When LiAg<sub>2</sub>F<sub>4</sub> (C2/c) is calculated with DFT (r2SCAN), the ΔE<sub>f</sub> is -1.8 eV/atom. We ran DFT (PBE) on SiO2 (Fd-3m) and found that its ΔE<sub>f</sub> is -2.8 eV/atom. As measured, it has a formation enthalpy of -209.3 kcal/mol, or -3.025 eV/atom (β-cristobalite, 298 K). When BaMnO<sub>2</sub>Cl (Cmcm) is calculated with r2SCAN+U, the ΔE<sub>f</sub> is -2.6 eV/atom. We ran DFT (r2SCAN) on Lu<sub>2</sub>YFe<sub>3</sub>Al<sub>3</sub> (Imma) and found that its ΔE<sub>f</sub> is -0.3 eV/atom. When V<sub>2</sub>BS (P6<sub>3</sub>/mmc) is calculated with DFT (r2SCAN), the ΔE<sub>f</sub> is -0.8 eV/atom. We ran DFT (r2SCAN) on FeCo2Ir2 (R-3m) and found that its ΔE<sub>f</sub> is 0.0 eV/atom. We ran DFT (r2SCAN) on K<sub>2</sub>ZnSiO<sub>4</sub> (Pc) and found that its ΔE<sub>f</sub> is -2.3 eV/atom. We ran r2SCAN+rVV10 on Rb<sub>2</sub>CrBr<sub>4</sub> (P4/mmm) and found that its ΔE<sub>f</sub> is -1.6 eV/atom.